Simulation summary

At the PBEsol level, Ir2O3 (R-3c) shows a m_e* of 2.25 m0.
According to r2SCAN, rubidium aluminate (No. 122) has a m_e* of 0.39 m0.
According to PBEsol, Na3TaO4 (C2/m) (remark: doubtful) has a m_e* of 0.99 m0.
At the PBEsol level, BaAsH (P21/m) shows a m_e* of 0.40 m0.
According to AK13, CaCuBiTe3 (calcium copper bismuth telluride) (No. 11) has a m_e* of 0.47 m0.
At the HSE06 level, NaRbK2OI2 (I4mm) shows a m_e* of 0.36 m0.
At the r²SCAN+rVV10 level, Mg2AlNbO6 (magnesium aluminum niobium oxide) (No. 225) shows a m_e* of 0.35 m0.
At the PBEsol level, CaAgGaTe3 (calcium silver gallium telluride) (No. 8) (remark: doubtful: the gap is so narrow that the bands may be inverted) shows a m_e* of 0.12 m0.